According to DFT-HSE06, a neutral S-on-Sn antisite in a sheet of ZrSnS4 (36-atom cell) (remark: doubtful) has an EA of 5.22 eV.

At the TASK level, the (010) surface of PtPdTe2Se2 in P2_1/c (6.5 Å film) shows an EA of 4.94 eV.

According to HSE12, the (100) surface of stannite-type Cu2HgSiTe4 (6.1 Å film) has an EA of 4.08 eV.

At the DFT-r2SCAN level, Si on the C site (Si(C)) in a sheet of LiCN4H2O (1 in 4) (remark: doubtful) shows an EA of 1.93 eV.

At the r2SCAN+rVV10 level, a sheet of Hf3S3Se2Te in R3 (1 layer) shows an EA of 4.87 eV.

According to DFT-PBEsol, the (11-20) surface of SrPdF6 in R-3m (14.5 Å film) has an EA of 6.69 eV.

At the DFT-r2SCAN level, the (110) surface of Cd2SeTe in I-42d (6.7 Å film) shows an EA of 3.84 eV.

According to DFT (LDA), the (010) surface of sodium cyanamide in C2/m (14.8 Å film) has an EA of 1.95 eV.

According to DFT-PBEsol, the (11-20) surface of Cd4HgSTe4 in R3m (4.5 Å film) has an EA of 3.53 eV.

According to DFT-HSE06, the (100) surface of La2GeS5 in Pbam (7.7 Å film) has an EA of 5.26 eV.

At the DFT (LDA) level, the (100) surface of KNa2P in Pmmn (4.9 Å film) shows an EA of 2.54 eV.

According to HISS, the (010) surface of SnZrS3 in Pnma (5.5 Å film) has an EA of 3.89 eV.

At the r2SCAN+D3(BJ) level, the (100) surface of Cs2MoOCl5 in I4mm (3.6 Å film) shows an EA of 4.01 eV.

At the DFT-r2SCAN level, the (11-20) surface of LuTlPo2 in R-3m (4.4 Å film) shows an EA of 3.35 eV.

At the vdW-DF3-opt1 level, the (110) surface of Pb4SnSeTe4 in I4mm (12.7 Å film) shows an EA of 3.84 eV.

At the r2SCAN+D3(BJ) level, a sheet of alpha-titanium(III) chloride in R-3 (2 layers) shows an EA of 5.06 eV.

According to DFT-r2SCAN, the (11-20) surface of CsAgSnCl6 in P312 (10.2 Å film) has an EA of 4.74 eV.

According to DFT-r2SCAN, a (010) film of Ga2PAs (about 14 Å thick ({11-20} on the underlying hexagonal axes), with N for the outermost As) has an EA of 4.10 eV.

According to vdW-DF2, the (11-20) surface of B4PAsSb2 in R3m (3.5 Å film) has an EA of 4.22 eV.

At the LDA+SOC level, a sheet of uranyl difluoride in R-3m (3 layers) shows an EA of 7.05 eV.

At the WC level, the (11-20) surface of indium monobismuthide in P6_3mc (7.1 Å film) shows an EA of 3.90 eV.

According to N12-SX, the (11-20) surface of K3Cl2I in P-3m1 (11.4 Å film) has an EA of 1.35 eV.

According to rVV10, a sheet of Pt3NiO8 in R-3m (2 layers) has an EA of 6.75 eV.

At the DFT-r2SCAN level, the (100) surface of tritin tetraoxide in Pbam (18.2 Å film) shows an EA of 4.20 eV.